1. LuCoSi in Pnma, (101) surface: DFT (r2SCAN) (remark: on (101), with the saddle 0.73 eV below the gas) barrier to splitting gaseous N2 in r2SCAN 0.00 eV
2. monoclinic double perovskite Sr<sub>2</sub>YNbO<sub>6</sub>: DFT-PBEsol bulk modulus 146 GPa
3. NbV<sub>2</sub>Si in P4<sub>2</sub>/mmc, tetragonal: DFT (r2SCAN) density 6.53 g/cm³, energy above competing phases 146 meV/atom, cohesive energy 5.51 eV/atom, states at Fermi level 1.04 per eV per atom
4. BiReO<sub>5</sub> in P-1, triclinic: r2SCAN+rVV10 formation energy -1.6 eV/atom
5. Co<sub>12</sub>Zn<sub>3</sub>GaN<sub>3</sub> in R-3m, rhombohedral: DFT (r2SCAN) volume 11 Å³/atom
6. orthorhombic SnS in Pnma, orthorhombic, start: r²SCAN: G0W0 from r2SCAN least direct gap by G0W0 from r2SCAN 1.69 eV, excess of the least direct gap over the band gap by G0W0 from r2SCAN 0.31 eV; vs measured: smallest direct gap = 1.3 eV (orthorhombic, approximate)
7. CuIn3Se5 in P21: r2SCAN+rVV10 computed band gap 0.5 eV; vs measured: CuIn3Se5 (phase not stated): band gap = 1.21 eV (ordered vacancy compound, depends on preparation)
8. TiPt6Zn in P4/mmm, (111) surface: DFT (r2SCAN) work function 5.0 eV
9. HfSiS<sub>4</sub> in C2/m, monoclinic: hybrid DFT (HSE06) computed band gap 2.3 eV
10. La<sub>4</sub>RhTe<sub>3</sub> in P2/c, monoclinic: r2SCAN+rVV10 mean surface energy of the equilibrium shape 0.69 J/m², share of the equilibrium shape on its main form of face 40 %, flatness of the equilibrium shape 1.01, elongation of the equilibrium shape 1.09, sphericity of the equilibrium shape 0.88, formation energy of a 5 nm particle -1.355 eV per atom
11. (10-13)-oriented Li<sub>6</sub>Zn<sub>2</sub>P surface in P-3m1, trigonal: DFT (r2SCAN) surface energy 0.8 J/m2
12. (010)-oriented La<sub>2</sub>PbBi surface in Cmcm, orthorhombic: RPBE adsorption energy of whole N2 in RPBE -0.51 eV
13. CsLiWS<sub>4</sub> in I-4, tetragonal: HSE06+D3 formation energy -1.0 eV/atom
14. TiTa<sub>3</sub>Si<sub>2</sub> in P2<sub>1</sub>/m, monoclinic: DFT (r2SCAN) shear modulus 114 GPa, Young's modulus 286 GPa
15. LiGdHg<sub>4</sub>Cd<sub>6</sub>Te<sub>6</sub>Se<sub>6</sub> in P1, triclinic: r2SCAN+rVV10 formation energy -0.6 eV/atom
16. ZnGe<sub>2</sub>O<sub>5</sub> in Cmcm, orthorhombic: hybrid DFT (HSE06) computed band gap 3.5 eV
17. Ba<sub>4</sub>Cu<sub>5</sub>Ag in R3m, rhombohedral: DFT (r2SCAN) volume 30 Å³/atom
18. (041)-oriented WRu<sub>2</sub>Ir surface in Cmcm, orthorhombic: DFT (r2SCAN) surface energy 3.2 J/m2
19. (010)-oriented TiSbTe surface in Immm, orthorhombic: DFT (r2SCAN) work function 4.8 eV
20. MgNiO<sub>2</sub> in P4/m, tetragonal: hybrid DFT (HSE06) formation energy -2.2 eV/atom
21. Li<sub>8</sub>Ga in I4/mmm, tetragonal: DFT (r2SCAN) volume 18 Å³/atom
22. TlTmHfSe<sub>4</sub> in P-1, triclinic: r2SCAN+rVV10 (remark: 4f moments left out) net magnetic moment 0.0 μB/atom
23. InGa3 in I-42d: hybrid DFT (HSE06) computed band gap 0.0 eV
24. CuZn<sub>2</sub>NiS<sub>4</sub> in I-42m, tetragonal: DFT (r2SCAN) net magnetic moment 0.0 μB/atom